First-principles data

With TPSSh, we obtain for RuAg2O2F4 (C2/m) (-1% biaxial strain in the (010) plane) a calculated direct gap Eg,dir of 1.713 eV.
Calculations on chalcopyrite CuAlSe2 ((100) in-plane biaxial strain of +1.5%) with MS-B86bl yield an electron band mass of 0.14 m_0.
Calculations on TiTaNbCo (F-43m) (on the lattice of TiTaMoCo) with PBEsol yield a c44 of 67.48 GPa, a largest local spin magnetic moment μ_spin of 0.000 μ_B, a Hill-averaged Poisson ratio of 0.330, a longitudinal wave speed cL in a polycrystal of 5.438 km/s, a S-wave velocity of the polycrystalline material of 2.739 km/s and a Debye temperature ΘD from the average sound velocity of 375.1 K.
Calculations on O3 Pb1 Zr1 (R-3c) with HSE06+BSE yield a reflectance at 589 nm of 20.19 % and a n(589 nm) of 2.632. Experimentally, O3 Pb1 Zr1 (Pbam) has a refractive index of 2.18 (at 589 nm, middle principal value).
Calculations on Al1 In4 N5 (Cm) with SG4 yield an atomic volume of 14.3 Å³ per atom.
With MACE-MPA-0 (machine-learned potential), we obtain for Fe1 Ti4 Zn1 (P4/mmm) (remark: without LO-TO splitting) a maximum zone-center phonon frequency (no LO-TO splitting) of 291 cm^-1.
With optPBE-vdW, we obtain for NbWCo10 (P312) (at 3 GPa) a net spin moment of 0.79 μB/atom.
Calculations on La1 Zn2 (Imma) ((010) in-plane biaxial strain of +1.5%) with PBEsol yield a longest Zn bond length in the first coordination shell of 2.752 Å and a (010) out-of-plane strain of -1.358 %.
Calculations on Ti4Mo3 (C2/m) with LDA yield a calculated energy band gap of 0.00 eV.
With HSE06+D3(BJ), we obtain for Ag1 C2 N3 (Cmcm) (remark: doubtful) a hole eff. mass (directional harmonic avg.) of 1.096 m_0.
With SG4, we obtain for Ru3 Si3 W1 Zr2 (Amm2) ((001) in-plane biaxial strain of -3%) an atomic volume of 14.4 Å³ per atom.
Calculations on Bi2 La8 S1 Se1 Te4 (C2/m) with PET-OMat-S (machine-learned potential) yield a G_VRH of 25.01 GPa, a Hill-averaged Young's modulus of 65.19 GPa, a Hill-averaged Poisson ratio of 0.303, a longitudinal wave speed cL in a polycrystal of 3.622 km/s, a S-wave velocity of the polycrystalline material of 1.925 km/s and a Debye temperature ΘD from the average sound velocity of 199.5 K.